Calculated properties

[DFT-HSE06] beta-Si₃N₄ [P6₃/m, #176], Nᵢ, charge +2, spin 1/2, about Cs symmetry, nucleus: N with 3 Si at 1.68 to 1.76 Å, 3.35 Å from the atom with the most spin, mean of 2 alike: isotropic ¹⁴N hyperfine coupling a = 2.97 MHz, axial ¹⁴N hyperfine coupling b (A∥ = a + 2b) = 1.41 MHz, quadrupole coupling eQVzz/h of ¹⁴N = -2.04 MHz, field-gradient asymmetry η = 0.28, net spin on the atom (in its Voronoi cell) = 0.023 electrons, net s spin on the atom (in its PAW sphere) = 0.001 electrons
[DD-PBE0 on HSE06 geometries] wurtzite GaN [P63mc], Li on Ga's site, charge +1, spin 3/2, about Cs symmetry, nucleus: N with 3 Ga at 1.91 to 1.92 Å and 1 Li at 1.95 Å, 3.35 Å from the atom with the most spin (remark: a lower, rearranged state exists; the ground state is unsure): isotropic ¹⁴N hyperfine coupling a = 3.35 MHz, axial ¹⁴N hyperfine coupling b (A∥ = a + 2b) = 2.70 MHz, quadrupole coupling eQVzz/h of ¹⁴N = -0.48 MHz, net spin on the atom (in its Voronoi cell) = 0.194 electrons
[DD-PBE0 on HSE06 geometries] wurtzite AlN [P63mc], C on N's site, charge +2, spin 1/2, about Cs symmetry, nucleus: N with 1 C at 1.59 Å and 3 Al at 1.81 to 2.01 Å, 1.59 Å from the atom with the most spin (remark: this charge is never the stable one; the ground state is unsure): isotropic ¹⁴N hyperfine coupling a = 1.71 MHz, axial ¹⁴N hyperfine coupling b (A∥ = a + 2b) = 5.50 MHz, quadrupole coupling eQVzz/h of ¹⁴N = 4.50 MHz, net spin on the atom (in its Voronoi cell) = 0.091 electrons
[DFT-HSE06] sinoite (Si₂N₂O), Fe(Si), charge +1, spin 3/2, about C1 symmetry, nucleus: N with 2 Si at 1.74 to 1.76 Å and 1 Fe at 1.80 Å, 1.8 Å from the atom with the most spin (remark: the ground state is unsure): isotropic ¹⁴N hyperfine coupling a = -1.03 MHz, axial ¹⁴N hyperfine coupling b (A∥ = a + 2b) = 3.08 MHz, net spin on the atom (in its Voronoi cell) = 0.041 electrons, net s spin on the atom (in its PAW sphere) = -0.002 electrons, net p spin on the atom (in its PAW sphere) = 0.012 electrons